DFT results

Within r²SCAN+U+rVV10, CsSrMn2Br8 (P-3) is found to have an occupation n_5p per Cs atom of 6.0, an occupied Cs 5p band centre relative to EF of -6.84 eV, an occupation n_3d per Mn atom of 5.2, an occupied Mn 3d band centre relative to EF of -3.06 eV, an occupation n_4p per Br atom of 5.6 and an occupied Br 4p band centre relative to EF of -1.56 eV.
Within r2SCAN, YCo2RuGa4 (R-3m) is found to have an occupation n_4d per Y atom of 2.1, an occupied Y 4d band centre relative to EF of -2.10 eV, an occupation n_3d per Co atom of 7.9, an occupied Co 3d band centre relative to EF of -1.61 eV, an occupation n_4d per Ru atom of 7.6 and an occupied Ru 4d band centre relative to EF of -2.46 eV.
Nb2Ru4Zn3 (P-3m1) was studied in r2SCAN, where its occupation n_4d per Nb atom equals 4.2, its occupied Nb 4d band centre relative to EF equals -2.94 eV, its occupation n_4d per Ru atom equals 7.5, its occupied Ru 4d band centre relative to EF equals -2.50 eV, its occupation n_3d per Zn atom equals 9.9 and its occupied Zn 3d band centre relative to EF equals -7.19 eV.
Within r2SCAN, CePr3Pm2N6 (C2/m) is found to have an occupation n_5d per Pm atom of 1.5, an occupied Pm 5d band centre relative to EF of -2.67 eV, an occupation n_2p per N atom of 4.0 and an occupied N 2p band centre relative to EF of -2.59 eV.
C7H5CuN3O2 (Pnma) was studied in r²SCAN+rVV10, where its occupation n_3d per Cu atom equals 9.3, its occupied Cu 3d band centre relative to the VBM equals -2.37 eV, its occupation n_2p per C atom equals 2.7, its occupied C 2p band centre relative to the VBM equals -4.89 eV, its occupation n_2p per O atom equals 4.8 and its occupied O 2p band centre relative to the VBM equals -4.22 eV.
ordered BaZr0.5Ti0.5O3 (Fm-3m) was studied in r2SCAN, where its occupation n_2p per O atom equals 5.1 and its occupied O 2p band centre relative to the VBM equals -1.84 eV.
Ag4TeS (Imma) was studied in r2SCAN, where its occupation n_3p per S atom equals 5.0 and its occupied S 3p band centre relative to EF equals -3.88 eV.
Within r2SCAN, Ce2GaAl5 (Amm2) is found to have an occupation n_4p per Ga atom of 2.0, an occupied Ga 4p band centre relative to EF of -2.80 eV, an occupation n_3p per Al atom of 2.0 and an occupied Al 3p band centre relative to EF of -2.83 eV.